Q: What does r2SCAN+D4 give for zinc-blende ZnS (space group F-43m) (+1% uniaxial strain along [001])?
A: The strain energy is 0.362 meV/atom and the uniaxial stress (tension positive) is 0.607 GPa.

Q: What does WC give for ScGaN2 (space group R-3m) (+2% uniaxial strain along [0001])?
A: The strain energy is 5.135 meV/atom and the uniaxial stress (tension positive) is 7.885 GPa.

Q: What does PET-OMAD-S+D3(BJ) (machine-learned potential) give for Na2Bi2O2SSe (space group #99) (under uniaxial strain of +1.5% in the [001] direction)?
A: The strain energy is 0.935 meV/atom and the uniaxial stress (tension positive) is 1.118 GPa.

Q: What does r2SCAN+D3(BJ) give for HfSeTe (space group P3m1) (+3% biaxial strain in the (0001) plane)?
A: The strain energy is 17.25 meV/atom and the average in-plane stress (tensile positive) is 3.222 GPa.

Task: estimate the r2SCAN+rVV10 result for rhombohedral BaBiO3 (space group R-3) (+1.5% biaxial strain in the (11-20) plane) (remark: doubtful: the cells may differ in a second way, such as a distortion that only some of them made, so their differences needn't come from the stated change).
Answer: strain energy 1.301 meV/atom

Task: estimate the r2SCAN+rVV10 result for SnSi6C (space group #6) ((100)-plane biaxial strain: -0.75%).
Answer: strain energy 1.585 meV/atom and average in-plane stress (tensile positive) -1.846 GPa

Task: estimate the r2SCAN result for two-layer pseudowollastonite (CaSiO3) (space group C2/c) (+1.2% uniaxial strain along [001]).
Answer: strain energy 0.715 meV/atom and uniaxial stress (tension positive) 1.460 GPa

Task: estimate the Tersoff (force field) result for wurtzite SiC (under uniaxial strain of -0.5% in the [11-20] direction).
Answer: strain energy 0.397 meV/atom and uniaxial stress (tension positive) -2.529 GPa